| formula | symmetry | system | method | remark | result |
|---|---|---|---|---|---|
| heterobilayer of monolayer H-MoTe2 over a polar monolayer of CuBiP2S6 | - | √3×√3 on 1×1 cells, rotated by 30°, the polar layer strained to fit, the polar layer's dipole towards H-MoTe2, which lies on its side with the Cu | r2SCAN+rVV10 | not checked against measurements | valence band offset (H-MoTe2's edge minus the polar layer's) 0.891 eV; valence band edge of H-MoTe2 relative to the vacuum below the polar layer -5.419 eV; conduction band edge of H-MoTe2 relative to the vacuum below the polar layer -4.228 eV |
| β-Si3N4(0001) slab terminated by 6.0 NH2 and 6.0 NH per square nanometer of surface | - | Ni atom (in C5H5Ni; bonded to 2 C, and to 3 N of the surface) of the adsorbed product of the step N-H* + NiCp2 → N-Ni(C5H5)* + CpH, coverage 0.67 per nm² | r2SCAN ΔSCF on r2SCAN+rVV10 geometries | not checked against measurements; the product may have lower forms; less sure, as electrons probably drifted into a level that the hole pulls down; functionals disagree widely; less sure for a transition metal in a compound | shift in Ni 2p3/2 core ionisation energy relative to nickel attached to 4 C in Ni(CO)4 gas -4.69 eV; final-state component ΔE_final of the Ni 2p3/2 shift from Ni bonded to 4 C in Ni(CO)4 gas -0.65 eV |
| zinc-blende InP | F-43m | P-site vacancy neighboring Si on the In site, charge +1, spin 1/2, about Cs symmetry, nucleus: Si with 3 P at 2.28 Å, part of the defect and with the most spin | hybrid DFT (HSE06) | the isotropic part lacks core polarization | eigenvalue of A(²⁹Si) closest to zero -446 MHz; intermediate-magnitude principal value of the ²⁹Si hyperfine tensor -446 MHz; ²⁹Si HF tensor principal value A_ii (largest in magnitude) -606 MHz |
| reaction Ni(CH2CHCH2)(Cp)* → Ni(Cp)* + CH2CHCH2* on Ni-terminated δ-Ni2Si(100) (axes b < a < c) precovered with 1.9 CH2CHCH2 per nm² | - | 1.05 nm² cell | optB88-vdW//rev-vdW-DF2 | the same calculation in rev-vdW-DF2 missed its lab check on clean surfaces' barriers; the layer rearranges into a higher form than its reference, and a lower one may exist; an adsorbate's ring lies on the surface, and has nearly left its metal; no saddle was found on the path | peak energy of the proposed reaction pathway with respect to the adsorbed reactant 0.52 eV |
| hydroxylated monoclinic HfO2(-111) with 2.3 singly coordinated and 2.3 bridging OH per nm², after OH-for-Cl exchange at 3.1 per nm² | - | one impact of a neutral 50 eV Ar atom, incident along the normal, aimed at a point 0.1 Å from the highest Hf atom, on a line that passes 1.87 Å from O at the top and 0.10 Å from Hf 1.0 Å below the top, slab at 0 K | r2SCAN molecular dynamics | not checked against measurements; the pseudopotentials make the closest collision's repulsion too high; one trajectory, not a mean | Ar reflection angle (from the surface normal) 19 °; total scattering angle of reflected Ar with respect to the incident beam direction 161 ° |
| reaction Al(iPr-amd)(CH3)2* → Al(iPr-amd)(CH3)* + CH3* on Al-terminated NiAl(100) | - | iPr-amd: N,N'-diisopropylacetamidinate | harmonic transition-state theory on r2SCAN+rVV10//rev-vdW-DF2 | the same calculation in rev-vdW-DF2 missed its lab check on barriers | log10 of the rate constant of the forward reaction in s⁻¹ at 200 °C 8.0; log10 of the rate constant of the forward reaction in s⁻¹ at 300 °C 8.9; log10 of the rate constant of the forward reaction in s⁻¹ at 400 °C 9.5; 300 °C reverse rate constant per site at unit coverages, log10(k/s⁻¹) 1.0; log10 of the reaction probability per incident gas molecule at 300 °C 0.0 |
| a-SiO2 at a surface coverage of 4.1 OH/nm² | - | reaction O-H* + O-Ta(OEt)4* → (O)2Ta(OEt)3* + EtOH (later ligand exchange; following O-H* + Ta(OEt)5 → O-Ta(OEt)4* + EtOH; the grafted Ta is bonded to one O and one OH of the surface), 1.45 nm² cell | transition-state theory on HSE06-D3(BJ)//r2SCAN+rVV10 | r2SCAN+rVV10 missed its lab check on barriers; one patch of a glass that a learned potential made; the products lie above the transition state | log10 of the barrier-crossing rate constant (k in s⁻¹) at 100 °C 9.5; log10 of the barrier-crossing rate constant (k in s⁻¹) at 200 °C 10.3; log10 of the barrier-crossing rate constant (k in s⁻¹) at 300 °C 10.8; log10 of the barrier-crossing rate constant (k in s⁻¹) at 400 °C 11.2 |
| Ti5Si3 | P63/mcm | Cr on Si's site | PBEsol on r2SCAN geometries | - | atomic magnetic moment of chromium 0 μ_B |
| ZrSi2 | Cmcm | B interstitial migration, at rest B takes a site of Si and pushes that atom out, at the highest saddle for diffusion within the (010) plane, B next to 2 Si and 1 Zr, host Si displaced off the lattice sites | DFT (r2SCAN) | - | net Bader charge of boron -1.60 e; QTAIM atomic basin volume of B 13.7 Å³ |
| amorphous Ga2O3 | - | O vacancy (charge +1; the missing O was bonded to 3 Ga; nearest metals Ga at 1.9 Å, Ga at 2.2 Å, Ga at 3.1 Å, Ga at 3.1 Å and Ga at 3.2 Å) | LAK on r2SCAN geometries | not checked against measurements; a learned potential made the glass; this form is never the stable one in HSE06 | rms EPR linewidth ΔB_rms (whole pattern, In, Ga and H hyperfine structure) 49.2 mT; rms width of the whole ESR spectrum from In, Ga and H hyperfine coupling with the dominant nucleus omitted 31.3 mT; fractional spin participation ratio in a supercell of approximately 180 atoms 0.052 |
| initially bare 4H-SiC(11-20), after adsorbing 3.7 I per nm² | - | removal of one surface atom as SiI(g), 1.07 nm² cell | HSE06//r2SCAN+rVV10 | not checked against measurements; an upper bound | energy cost of removal at the easiest site found, with any ligands abstracted from the surface 8.23 eV |
| amorphous Ga-Zn-O with Ga:Zn = 1:5 | - | O atom (bonded to 1 Ga and 3 Zn; to 1 Ga and 2 Zn without the defect; 3.15 Å from the defect) at interstitial H (charge -1; as a hydroxyl; nearest metals Zn at 2.2 Å, Zn at 2.4 Å, Zn at 2.4 Å, Zn at 2.4 Å and Zn at 2.8 Å) | HSE06 on r2SCAN geometries | such values missed their lab check; a learned potential made the glass; it may ionize in a larger cell; metals trap two of the electrons, and in HSE06 such forms are almost never as stable as charge +1; includes a lasting rearrangement of the glass | C_Q (e²qQ/h) of ¹⁷O 3.36 MHz |
| bare Ru(10-10) following sulfur adsorption, 6.5 × 10¹⁴ cm⁻² S added | - | 0.92 nm² cell | r2SCAN+rVV10 | from a provisional projection; r2SCAN+rVV10's magnetism here may be an artefact | mean ICOHP in the starting surface of the ruthenium–ruthenium back bonds that remain intact, surface Ru subsequently bonded to 1 added S -1.59 eV; ICOHP_avg,after of retained Ru–Ru back bonds for surface Ru coordinated by 1 added S -1.48 eV |
| one Re atom on free-standing monolayer 1H-WS2 with O in place of one S of the upper face | - | where it lands from above | r2SCAN+rVV10 | this method missed its lab check | Δz from the sheet mid-plane (positive upward) 2.14 Å |
| Ga_Al substitutional defect near the Al2O3/GaN(0001) interface | - | 4.9 Å into the amorphous Al2O3 from interface 2, the N face, (000-1), of GaN against Al2O3, at a site bonded to 5 O, Fermi level at the VBM of GaN, against α-Ga and fcc Al | hybrid DFT (HSE06) | one site in one model; a hybrid's energy for a metal is a doubtful reference; not checked against measurements | formation energy of the defect with charge q = 0 3.03 eV |
| aqueous Sn-O scission with H3PO4 as the etching species (Sn(OH)3-OSn(OH)3 cluster for SnO2) | - | 3 further explicit waters, etchant at 1 mol/L, a path on which the metal first binds the new group | LC-ωPBE-D3(BJ)/SMD//B3LYP-D4 | this method missed its lab check; includes the metal's uptake of water; the metal may hold too few waters; forms with a further bridge, which can be much lower, were left out | Gibbs free energy of the reactant complex relative to the separated reactants at 25 °C -79.3 kJ mol⁻¹; ΔG of the intermediate vs. separated reactants (bond intact, new ligand other than H2O on the metal, 25 °C) -117.9 kJ mol⁻¹; Gibbs free energy change ΔG on going from the separated reactants to the second TS (Sn–O scission) at 25 °C -72.4 kJ mol⁻¹; Gibbs free energy of the product complex relative to the separated reactants at 25 °C -96.2 kJ mol⁻¹ |